DFT results

DFT (r2SCAN) predicts that Sc₂CP in P6₃/mmc has a density of 3.53 g/cm³, an energy above competing phases of 186 meV/atom, a cohesive energy of 5.73 eV/atom and a states at Fermi level of 0.27 per eV per atom.
DFT (r2SCAN) gives Ba₉Nb₂O₈(PO₄)₄ in P3̄m1 a density of 5.27 g/cm³, an energy above competing phases of 30 meV/atom and a cohesive energy of 6.03 eV/atom.
DFT-PBEsol predicts that ScTa₄C₃ in R3̄m has a density of 12.59 g/cm³ and a states at Fermi level of 0.33 per eV per atom.
r2SCAN+rVV10 predicts that Zr₅Sb₃I in P6₃/mcm has a density of 7.77 g/cm³, an energy above competing phases of 255 meV/atom, a cohesive energy of 5.04 eV/atom and a states at Fermi level of 0.49 per eV per atom.
r2SCAN+rVV10 gives CsYO2 in P63/mmc a density of 5.79 g/cm³, an energy above competing phases of -61 meV/atom and a cohesive energy of 5.68 eV/atom.
DFT (r2SCAN) gives NaNbN₂ in Cm (ISPIN = 1) a density of 4.94 g/cm³ and a cohesive energy of 5.26 eV/atom.
DFT (r2SCAN) gives Li₂₅Lu₆Ir₅ in P4/mmm a density of 5.07 g/cm³, an energy above competing phases of 28 meV/atom, a cohesive energy of 3.09 eV/atom and a states at Fermi level of 0.47 per eV per atom.
r2SCAN+rVV10 gives CsBrF₄ in Immm a density of 4.27 g/cm³, an energy above competing phases of -74 meV/atom and a cohesive energy of 2.77 eV/atom.